Crystal & Case & Theory & Remark & Binding energy of occupied level 10 (counted from the highest, with levels of like energy grouped) [eV] & Binding energy of occupied level 11 (counted from the highest, with levels of like energy grouped) [eV] & Binding energy of occupied level 12 (counted from the highest, with levels of like energy grouped) [eV] & Binding energy of occupied level 13 (counted from the highest, with levels of like energy grouped) [eV] \\
\hline
gaseous CCl2BrI & name: bromodichloroiodomethane & G0W0@ωB97X-D3(BJ)//ωB97X-D3(BJ) & not checked against measurements & 22.6 & 25.2 & 26.0 & 28.6 \\
gaseous BCl2(SMe) & name: dichloro(methanethiolato)borane & G0W0@ωB97X-D3(BJ)//ωB97X-D3(BJ) & not checked against measurements & 21.5 & 24.8 & 25.4 & 26.5 \\